Computed values

Calculations on rhombohedral La8Sb3AsTe4 (space group R-3m, #166) with r2SCAN+rVV10 yield an electrons per atom (filled shells, La 5d) of 2.1, an electrons per atom (filled shells, La 4f) of 0.2, a band centre from the Fermi level (filled shells, La 4f) of -2.07 eV, an electrons per atom (filled shells, Sb 5s) of 1.5, a band centre from the Fermi level (filled shells, Sb 5s) of -9.29 eV and an electrons per atom (filled shells, Sb 5p) of 3.7.